First-principles data

r2SCAN run on alpha-GaAgO2, shear strain of +1.5% between the [11-20] and [0001] directions finished: calculated smallest direct gap = 2.318 eV; vs observed: unstrained GaAgO2 (β, cristobalite structure, Pna21): band gap = 2.18 eV
SevenNet-l3i5 (machine-learned potential) run on TiCu2Ga (P4/mmm) finished: shear modulus (Hill average) = 40.55 GPa, Young's modulus (Hill average) = 110.0 GPa, elastic constant C11 = 176.6 GPa, elastic constant C12 = 118.3 GPa, elastic constant C13 = 104.6 GPa, elastic constant C33 = 146.9 GPa
SCAN+rVV10 run on orthorhombic YSeI (Pmmn, orthorhombic) finished: formation energy = -2.05 eV/atom
HSE06 run on FeN2 (Pnnm) finished: net magnetic moment = 0.00 μB/atom
HSE06 run on monoclinic ZnCu2SiS3Te (Cm, monoclinic) finished: volume = 20.2 Å³/atom
PBEsol+SOC run on hexagonal NdCsS2 (P6_3/mmc, hexagonal), external pressure of 2 GPa finished: calculated band gap = 0.00 eV
r2SCAN run on triclinic AlPO2S2 (P1, triclinic) finished: formation energy = -1.73 eV/atom
HSE06 run on Cs2Li2MgZnS4 (C222) finished: density = 3.416 g/cm³, mean distance to the nearest neighbour = 2.666 Å, lattice constant a = 5.839 Å, lattice constant b = 14.19 Å, lattice constant c = 5.840 Å, mean distance from Mg to its 4 nearest neighbours = 2.466 Å